DFT results

* Pb5S2Se3 (space group Immm, No. 71), (100) slab, d_slab = 8.5 Å: DFT-PBEsol electron affinity 3.7 eV
* AgCd2GaSe4 (space group Cm), neutral Ag vacancy, 32-atom cell, from the pure elements: r2SCAN+D3(BJ) formation energy 0.8 eV
* BaYB12 (space group Fm-3m, No. 225): DFT (r2SCAN) lattice constant a 8.346 Å
* Ta3Mo2Fe (space group P4/mmm), (110) surface, 8.9 Å film: EAM (force field) surface energy 2.2 J/m²
* CaHI, Sr_Ca defect in a sheet, 25% Sr doping: DFT (LDA) ionization potential 6.6 eV
* ScMnFeB2 (space group I-4m2, No. 119), neutral N_i defect, calculated in a cell of 25 atoms: v2-sregTM density of states within about 0.4 eV of the Fermi level 0.540 states/eV per atom, spin polarisation near the Fermi level 11.57 %, net spin moment of the cell 12.55 μB, largest spin moment on one atom 1.543 μB
* Ba2SnTe3 (space group C2/c), (001) surface, 18.1 Å film: hybrid DFT (HSE06) mean distance to the nearest neighbour 3.127 Å, distance between the film's outermost nuclei 16.82 Å, shortest distance between two atoms 2.932 Å
* MnRh3Pt (space group P21/m), (010) surface, 5.7 Å film: DFT (r2SCAN) (remark: not the ground state; doubtful) work function 4.8 eV